Calculated properties

Q: What does PET-OMat-S (machine-learned potential) give for GeIn$_{4}$S$_{10}$Si (space group P1)?
A: The ΔH$_{f}$ is -0.46 eV/atom.

Task: estimate the HSE06 result for CaScS2 (space group R-3m).
Answer: compression modulus 82 GPa

Q: What does PET-OMAD-S+D3(BJ) (machine-learned potential) give for CaGaAlSe2TeS (space group P1)?
A: The ΔH$_{f}$ is -0.99 eV/atom.

Task: estimate the PBEsol result for AsRhTh (space group F-43m) (remark: doubtful).
Answer: average electron effective mass 0.13 mₑ

Task: estimate the r2SCAN result for As$_{3}$HfLaZn (space group P2$_{1}$/m) (ε_[001] = +1.2%, uniaxial).
Answer: atomic volume 23.1 Å³ per atom

Task: estimate the PET-MAD-S 1.6+D3(BJ) (machine-learned potential) result for C26H12Se8 (space group P-1).
Answer: ΔH$_{f}$ 0.21 eV/atom

Q: What does PBEsol give for Ir2Pt3Ni2 (space group R3m)?
A: The atomic volume is 13.6 Å³ per atom.

Task: estimate the PBEsol+SOC result for Cd6Ni (space group R-3).
Answer: average DOS within approximately ±0.2 eV of the Fermi level 0.327 states/eV per atom